Ti₂GeSi₃ in #21, ε_[001] = +1.2%, uniaxial; MACE-MPA-0 (machine-learned potential); elastic strain energy 1.580 meV per atom; uniaxial stress (tension positive) 2.909 GPa